When the elementary step CHOH* + * → COH* + H* on Ru(10-15) is calculated with RPBE//rev-vdW-DF2 (remark: not checked against measurements), the reaction energy (each species adsorbed separately) is -0.35 eV.
When In on Ti's site at the I2 stacking fault on (0001) in Ti [P63/mmc] is calculated with PBEsol on r2SCAN geometries (remark: not checked against measurements), the segregation energy (on the site nearest the fault plane, negative if bound) is -0.360 eV.
We ran LAK on r2SCAN geometries on a Ga atom (bonded to 4 O at 1.82 to 1.89 Å) (the lower in coupling of 2 such) in amorphous In-Ga-Zn oxide (In:Ga:Zn = 2:2:1) (defect-free, quenched sample 1) (remark: such values missed their lab check; a learned potential made the glass) and found that its quadrupole coupling C_Q of ⁷¹Ga is -20.4 MHz.
We ran HSE06 ΔSCF on r2SCAN geometries on an O atom (of a hydroxyl; neighbours Ga at 2.05 Å (which has 5 O), Ga at 2.09 Å (6 O), In at 2.38 Å (5 O); H at 0.969 Å; 0.97 Å from the defect) at interstitial H (charge -1; as a hydroxyl; nearest metals Ga at 2.3 Å, Ga at 2.4 Å, Ga at 2.5 Å, In at 2.5 Å and In at 2.8 Å) in amorphous In-Ga-Zn oxide (In:Ga:Zn = 2:3:1) (remark: a learned potential made the glass; it may ionize in a larger cell; metals trap two of the electrons, and in HSE06 such forms are almost never as stable as charge +1; without the cell's charged background, about 0.2 eV higher per unit of positive charge) and found that its core-level O 1s binding-energy shift (relative to its element's mean in the defect-free film) is 0.35 eV.
We ran hybrid DFT (HSE06) on a-ZrO₂/a-Al₂O₃ interface with a nearby oxygen vacancy (3-coordinated site (all Al) in amorphous Al₂O₃, 4.2 Å away from interface 2) (remark: one site in one model; shallow levels aren't counted; includes a wider rearrangement of the stack; a lower structure may be missing) and found that its stable charge with the Fermi level at the VBM of amorphous ZrO2 is 2 e and its stable charge with the Fermi level at the CBM of amorphous ZrO2 is 0.00 e.
We ran scalar-relativistic MP2 on a single gas-phase pair of neutral O and Cs atoms (lowest state found, referenced to the free atoms) (remark: not checked against measurements) and found that its interaction energy (1.8 Å apart) is -1.670 eV and its interaction energy (2 Å apart) is -2.688 eV.
We ran DFT (LDA) on 4L MoSe₂ (AbA BaB AcA CaC) (stacking sequence read from the bottom up, capital letters denote anions) (remark: not checked against measurements) and found that its lattice constant (fixed at the lone layer's) is 3.244 Å, its electrostatic potential step (vacuum above minus below) is -68.6 mV and its out-of-plane 2D polarization (positive upward) is -0.607 pC/m.
When slip by [100] on (001) in MoSi2 [I4/mmm] (between atomic planes 1.33 Å apart) is calculated with LDA on r2SCAN geometries (remark: not checked against measurements), the unstable stacking fault energy (relaxed only along the normal) is 3186 mJ/m².
We ran PBEsol on HSE06 geometries on Hᵢ–B_{Si} in α-quartz silica (charge -1, spin 1/2, about C1 symmetry, nucleus: H with 6 O at 2.21 to 2.49 Å and 2 Si at 2.37 to 2.47 Å, part of the defect and with the most spin) (remark: this charge is never the stable one) and found that its isotropic ¹H hyperfine coupling a is 1310 MHz, its axial ¹H hyperfine coupling b (A∥ = a + 2b) is 3.25 MHz and its net spin on the atom (in its Voronoi cell) is 0.773 electrons.
We ran r2SCAN+rVV10//rev-vdW-DF2 on O2 adsorbed on Al/Co-terminated CoAl(110) (remark: the same calculation in rev-vdW-DF2 missed its lab check; some starts fell apart, so it may be short-lived; the slab's lower magnetic state isn't used) and found that its adsorption energy (negative if bound) is -2.16 eV and its formation energy (against H2O(g) and H2(g)) is 2.81 eV.
We ran r2SCAN on r2SCAN+rVV10 geometries on a Si atom (bonded to 3 H and N, and to 2 Ni of the surface) of intact adsorbed trisilylamine on clean NiSi(010) (Pnma setting, b the shortest axis) (adsorbed at an areal density of 0.89/nm²) (remark: the thin slab distorts; the surface is metastable, as it has a lower form; partly dissociated, with a bond stretched by over 18%; at best metastable, as a reacted form is lower) and found that its Bader charge of Si (ground state) is 2.26 e, its Bader charge of Si (with the core hole, counting its charge) is 1.18 e and its adsorbate's gain of Bader electrons with the core hole (which overstates the charge transfer) is 1.04.
When the point defect Cd_{Si} in 4H-silicon carbide (polytype 4H, site Si_h, q = -2, N_def = 1E20 cm^-3, carrier scattering excluded) is calculated with r2SCAN + T-matrix and Boltzmann transport (remark: this method missed its lab check on dopants that give free carriers), the mean phonon-defect scattering rate from the mass change alone (2 THz) is 0.82 ns⁻¹, the mean phonon-defect scattering rate from the mass change alone (3 THz) is 6.2 ns⁻¹, the mean phonon-defect scattering rate from the mass change alone (4 THz) is 40 ns⁻¹, the mean phonon-defect scattering rate from the mass change alone (6 THz) is 360 ns⁻¹, the mean phonon-defect scattering rate from the mass change alone (8 THz) is 83 ns⁻¹ and the mean phonon-defect scattering rate from the mass change alone (12 THz) is 64 ns⁻¹.
We ran r2SCAN-D4//ωB97X-D3(BJ) on the Si(NH₂)₃⁻ + NH₂ channel of dissociative attachment to Si(NH₂)₄ in the gas phase (remark: not checked against measurements) and found that its thermochemical threshold energy at 0 K is 3.98 eV.
When the gas-phase dissociative ionization e⁻ + ClNO → NCl + O⁺ + 2 e⁻ is calculated with PBE0-D3(BJ)//ωB97X-D3(BJ) (remark: not checked against measurements), the thermochemical threshold energy at 0 K is 19.01 eV.
We ran RPBE on r2SCAN geometries on glide on (111) with slip vector 1/6[11-2] in platinum [Fm-3m] (remark: not checked against measurements) and found that its unstable stacking fault energy (relaxed only along the normal) is 285 mJ/m² and its fault energy after the whole slip (relaxed only along the normal) is 280 mJ/m².
When the recoil ejection of GeCl from the surface of Si0.5Ge0.5(100)-(2×1), with one Cl on each dimer atom (kick 25° from the outward normal at a random open azimuth to the group GeCl as a whole, which has 2 Ge-Ge and 1 Ge-Si bonds to the surface and whose Ge lies 2.05 Å below the highest atom, 1.22 nm² cell at 0 K, one trajectory after a recoil of 7.157 eV) is calculated with r2SCAN molecular dynamics, the gain in potential energy (at 184.56 fs) is 5.21 eV, the gain in potential energy (at 228.28 fs) is 5.28 eV, the gain in potential energy (at 272 fs) is 5.34 eV and the gain in potential energy (at 315.72 fs) is 5.37 eV.
When a Cl atom (bonded to 3 Ir of the surface) of the adsorbed product of the step HfCl4 → HfCl3* + Cl* on clean (111) surface of iridium (adsorbed at an areal density of 0.98/nm²) is calculated with r2SCAN ΔSCF on r2SCAN+rVV10 geometries (remark: not checked against measurements; the product may have lower forms), the core-level Cl 2p3/2 binding-energy shift (relative to Cl bonded to Hf in gaseous HfCl4, after adding the adsorbate-free surface's work function) is -1.83 eV, the initial-state part of the Cl 2p3/2 shift (relative to Cl bonded to Hf in gaseous HfCl4, after adding the adsorbate-free surface's work function) is 1.55 eV and the final-state (screening) part of the Cl 2p3/2 shift (relative to Cl bonded to Hf in gaseous HfCl4, after adding the adsorbate-free surface's work function) is -3.38 eV.
We ran ωB97M(2)//PBE0-D3(BJ) on gaseous LaCl (remark: a ground state's spin is unsure) and found that its energy of the triplet relative to the singlet is 13.0 kJ/mol.
We ran r2SCAN-D4//ωB97X-D3(BJ) on the gas-phase dissociative ionization e⁻ + SiI(OMe)2 → SiI(OMe) + OCH3⁺ (rearranged) + 2 e⁻ (remark: not checked against measurements) and found that its thermochemical threshold energy at 0 K is 10.43 eV.
We ran rev-vdW-DF2 on Al in place of one Ni atom in the top plane of the ferromagnetic Ni(111) surface and found that its height of Al above the clean surface's top atoms is 0.14 Å, its displacement of Al from the lattice site is 0.14 Å, its distance from Al to the nearest Ni is 2.48 Å, its Bader charge of Al is 1.57 e, its change in the slab's magnetic moment is -2.1 μB and its largest displacement of a host atom is 0.01 Å.
When amorphous Ti₃₅Al₁₅N₅₀ with one Ti atom replaced by Mo (arithmetic mean over sites) is calculated with DFT (r2SCAN) (remark: not checked against measurements; a learned potential made the glass; the electronic state varies in some hops; some hops differ from the host atom's; sites were chosen for an easy hop of the host's atom), the activation energy of the vacancy hop relative to Ti's own (barrier difference less binding) is 0.19 eV.
When the point defect Mo_{Al} in sapphire (alumina) is calculated with DFT (r2SCAN) (remark: the spin is unsure), the unpaired electrons (charge -3) is 0.0, the local moment on the Mo atom (charge +2, in its PAW sphere) is 0.84 μB, the local moment on the Mo atom (charge +1, in its PAW sphere) is 1.68 μB, the local moment on the Mo atom (charge 0, in its PAW sphere) is 2.53 μB, the local moment on the Mo atom (charge -1, in its PAW sphere) is 1.72 μB and the local moment on the Mo atom (charge -2, in its PAW sphere) is 0.88 μB.
When one impact of a neutral 25 eV Ar atom on structurally reorganized variant of NH₂- and NH-bearing amorphous Si₃N₄ (incident along the normal, on a line that passes 1.32 Å from N 3.1 Å below the top and 1.86 Å from N 2.8 Å below the top, slab at 0 K) is calculated with r2SCAN molecular dynamics (remark: not checked against measurements; one trajectory, not a mean; a learned potential made the glass), the number of the slab's bonds left broken is 0.00.
When the reaction Ru(tmm)(CO)3 → Ru(tmm)(CO)2* + CO (Ru(tmm)(CO)3 = tricarbonyl(trimethylenemethane)ruthenium) on amorphous RuO₂ film on Ru(0001) bearing 3.8 OH/nm² (model of the native oxide on Ru) (surface cell area 1.57 nm²) is calculated with optB88-vdW//r2SCAN+rVV10 (remark: r2SCAN+rVV10 missed its lab check on barriers; includes a change of the surface's moments; its electronic state is in doubt; one patch of a glass that a learned potential made; other bonds change too; the adsorbed molecule has a nearly broken bond), the activation barrier (from the adsorbed state) is 1.08 eV.
When a surface Zn atom (bonded to 3 O, and to Cl of the adsorbate; 1.3 Å below the adsorbate-free surface's top heavy atom) beside reacted AlMe2Cl (split into C2H6Al (on O) and Cl (on Zn)) on hydroxylated wurtzite ZnO(0001), with 5.6 bridging OH per nm² (coverage 0.92 per nm²) is calculated with r2SCAN on r2SCAN+rVV10 geometries (remark: the slab has an unscreened polarization field; other products may be lower), the Bader charge of Zn (ground state) is 1.25 e and the Bader charge of Zn (with the core hole, counting its charge) is 1.82 e.
When the vapor-phase conversion of MoO₂Cl₂ and SiH₂Cl₂ into MoH(O)₂Cl and SiHCl₃ by exchange of ligands is calculated with PBE0-D3(BJ)//ωB97X-D3(BJ) (remark: not checked against measurements), the reaction enthalpy at 298 K is 36.6 kJ/mol.
We ran rev-vdW-DF2 on adsorbed atomic B on Si-terminated NiSi₂(111) and found that its net Bader charge on the adsorbate is -0.91 e, its work function change on adsorption (one adsorbate per 1.15 nm²) is 0.23 eV and its highest harmonic wavenumber of the adsorbate is 503 cm-1.
We ran ωB97X-D3(BJ) on gaseous GeHF2 (name: difluorogermyl radical) and found that its harmonic wavenumber (mode 1 of 6 in ascending order) is 236 cm-1, its harmonic wavenumber (mode 2 of 6 in ascending order) is 640 cm-1, its harmonic wavenumber (mode 3 of 6 in ascending order) is 646 cm-1, its harmonic wavenumber (mode 4 of 6 in ascending order) is 708 cm-1, its harmonic wavenumber (mode 5 of 6 in ascending order) is 710 cm-1 and its harmonic wavenumber (mode 6 of 6 in ascending order) is 2019 cm-1.
When the 180° polarization domain wall with (100) as its wall plane in ferroelectric tetragonal KNbO₃ (εxx = εyy = -3%, polar axis along z) is calculated with HSE06 on r2SCAN+rVV10 geometries (remark: not checked against measurements), the calculated band gap (of a single domain, on the supercell's k-mesh) is 3.13 eV, the calculated band gap (with the walls, on the supercell's k-mesh) is 3.12 eV, the valence band edge relative to a single domain's is 0.00 eV and the conduction band edge relative to a single domain's is -0.01 eV.
When an O atom (bonded to 1 In and 2 Ga; 2.74 Å from the defect) at an O vacancy (charge 0; the missing O was bonded to 1 In and 2 Ga; nearest metals Ga at 1.9 Å, In at 2.2 Å, Ga at 3.0 Å, In at 3.0 Å and Zn at 3.5 Å) in amorphous InGaZnO₄ is calculated with LAK on r2SCAN geometries (remark: such values missed their lab check; a learned potential made the glass; includes a lasting rearrangement of the glass), the quadrupole coupling C_Q of ¹⁷O is 4.63 MHz.
We ran DFT (r2SCAN) on Be substituting for Zn at the (111) coherent twin boundary in zinc telluride [F-43m] (rotational twin, charge state 0) (remark: not checked against measurements) and found that its segregation energy (on the site nearest the fault plane, negative if bound) is 0.015 eV, its segregation energy (on the lowest site near the fault, negative if bound) is 0.000 eV and its change in the fault energy per 1% of sites (estimated for a dilute random solution) is 0.0 mJ/m².
When one Co adatom at the A step of Cu(111), the step with a square microfacet is calculated with transition-state theory on PBEsol with r2SCAN+rVV10's prefactor (remark: the same calculation in r2SCAN+rVV10 missed its lab check on barriers), the rate per path of descending the step by a hop (25 °C) is 0.15 s⁻¹, the rate per path of descending the step by a hop (100 °C) is 68 s⁻¹, the rate per path of descending the step by a hop (250 °C) is 72000 s⁻¹ and the rate per path of descending the step by a hop (400 °C) is 3.4e+06 s⁻¹.